DFT results

DFT (r2SCAN) run on Ag4Zn [C2/m] finished: L* value = 96, a* = -3, color parameter b* = 10, colour coordinate C* (CIELAB) = 10
DFT (r2SCAN) run on cobalt nickel zinc carbide Co2NiZnC [#123] finished: L* value = 78, a* = -1, color parameter b* = 12, colour coordinate C* (CIELAB) = 12
DFT (r2SCAN) run on Cu5Sn intermetallic [#5] finished: L* value = 83, a* = 10, color parameter b* = 8, colour coordinate C* (CIELAB) = 13
DFT (r2SCAN) run on TmNiAl4 intermetallic [#63] finished: L* value = 81, a* = -1, color parameter b* = -1, colour coordinate C* (CIELAB) = 1